DFT results

| Formula | Space group | Case | Method | Remark | ⁹¹Zr quadrupole coupling constant CQ [MHz] | net spin within the atom's Voronoi cell [electrons] |
|---|---|---|---|---|---|---|
| m-ZrO₂ | - | Zn-for-Zr substitution, charge -1, spin 1/2, about C1 symmetry, nucleus: Zr with 7 O at 2.02 to 2.33 Å, 4.67 Å from the atom with the most spin | PBEsol on HSE06 geometries | this charge is never the stable one | -24.1 | 0.003 |
| HfZrO4 | Pc | Sr on Hf's site next to interstitial H, polar orthorhombic phase, Hf and Zr in alternate (001) planes, charge 0, spin 1/2, about C1 symmetry, nucleus: Zr with 7 O at 2.02 to 2.31 Å, 2.1 Å from the atom with the most spin | PBEsol on HSE06 geometries | this charge is never the stable one | -19.4 | -0.008 |